Simulation summary

formula; symmetry; case; functional; result
molybdenum mononitride; P63/mmc; under uniaxial strain of +0.8% in the [1-100] direction; r2SCAN+SOC; "DOS within ~0.2 eV of E_F 0.361 states/eV per atom; strain energy per atom 1.035 meV/atom; stress along the uniaxial loading direction (positive for tension) 4.195 GPa"
MgSn2I6; C2/m; -; M06-SX; computed E_g (direct) 3.137 eV